Computed values

near-interface V_As at the cation-terminated In0.5Ga0.5As(001)/Al2O3 interface, 7.9 Å into the In0.5Ga0.5As from interface 1, the upper cation-terminated (001) face of In0.5Ga0.5As against Al2O3, at a site bonded to 2 Ga + 2 In | HSE06 (remark: one site in one model; one charge is only metastable; the defect moves or rebonds away from this site; not converged with the cell's size; this method missed its lab check) | (-2/-3) charge transition level above the VBM of amorphous Al2O3 3.39 eV | EC − Et (-2/-3, a-Al2O3) 2.05 eV
wurtzite BeO, substitutional B impurity at the Be site (B_Be), net spin 0 μB at charge -1 and 1 μB at charge -2 | HISS (remark: it has rearranged away from the named sites; one charge is never the lowest (negative U)) | offset ΔQ of the potential energy curve minima for charge states -1 and -2 3.96 amu^½ Å | largest shift in atomic position between the relaxed -1 and -2 charge states 0.60 Å
reaction Ti(N(CH3)2)4(g) + 7 AlH3(N(CH3)3)(g) → Al3Ti(s) + 4 AlH2(N(CH3)2)(g) + 7 N(CH3)3(g) + 13/2 H2(g) | ωB97M(2) with measured sublimation enthalpies and rev-vdW-DF2's formation energy of the solid (remark: the same calculation in ωB97M-V missed its lab check) | reaction enthalpy at 298 K 2.42 eV
Si–Si bond rupture in aqueous medium with HF as the etching species (silicon represented by the cluster SiF3–SiH2F), 3 further explicit waters, etchant at 1 mol/L, associative path | PBE0-D3(BJ)/SMD//B3LYP-D4 (remark: this method missed its lab check) | complexation free energy at 25 °C (reactant complex minus separated reactants) 14.6 kJ mol⁻¹ | Gibbs energy of the first transition state relative to the separated reactants (Si-F forms, Si-O forms and H transfer, 25 °C) 40.5 kJ/mol | Gibbs free energy of the intermediate (adduct) relative to the separated reactants at 25 °C 28.9 kJ mol⁻¹ | ΔG(separated reactants → TS2) at 25 °C (H transfer with Si–Si bond breaking) 99.1 kJ mol⁻¹ | Gibbs free energy of the product complex relative to the separated reactants at 25 °C -97.2 kJ mol⁻¹